compound; space group; method; volume [Å³ per atom]
Zn2HgSSe2; Cm; Stillinger-Weber (force field); 23.5
MoZr2N3; C2/m; GGA-PBEsol; 11.0
Ga2MgSr2As4; C2/m; SevenNet-0 (machine-learned potential); 24.6
CuCo2La6Ba3; P-31m; r²SCAN; 38.2